{"compound": "Pd2AgCu3", "system": "(101)-oriented slab, approx. thickness: 8 Å, orientation: {310} (parent cubic basis), substitution: Au for outermost Cu", "method": "hybrid DFT (HSE06)", "computed band gap [eV]": 0.00}
{"compound": "La2RuIrP2O2", "space_group": "P-4m2", "system": "neutral P-on-Ir antisite, 32-atom cell, from the pure elements", "method": "PET-OMAD-S (machine-learned potential)", "defect formation enthalpy ΔH_f [eV]": 2.46}